First-principles data

Cs2FeAuF6 in P4/mmm was studied in r²SCAN+U, where its cell volume per atom equals 19 Å^3/atom. Within r²SCAN+rVV10, BiRhCl6 in R-3 is found to have a cell volume per atom of 24 Å^3/atom.